Calculated properties

Within r²SCAN, an O atom (bonded to 1 In, 1 Ga and 1 Zn; 3.51 Å from the defect) at an O vacancy (charge +2; the missing O was bonded to 4 In; nearest metals In at 2.1 Å, In at 2.4 Å, In at 2.5 Å, In at 2.6 Å and Zn at 3.7 Å) in amorphous In-Ga-Zn oxide (In:Ga:Zn = 5:1:3) (remark: not checked against measurements; a learned potential made the glass; without the cell's charged background, about 0.2 eV higher per unit of positive charge; with the core hole its sign may differ) is found to have an initial-state contribution to the O 1s binding energy shift from the average over O atoms in the defect-free film of 0.23 eV and an O 1s BE shift (initial state only, same atom, defective minus pristine) of 0.31 eV.